Calculated properties

Compound, Symmetry, Case, Method, Calculated energy gap [eV]
(110)-oriented tetragonal Al3CuNi2 surface, P4/mmm, film thickness 6.1 Å, HSE03, 0.0